Crystal; Space group; Case; Theory; Result
AuLiSe; Cmme; NSP calculation; r2SCAN+rVV10; "density 7.38 g/cm³; cohesive energy 3.39 eV/atom"
PtFe3; Pm-3n; NSP calculation; PBE; "density 12.60 g/cm³; cohesive energy 4.73 eV/atom; states at Fermi level 2.52 per eV per atom"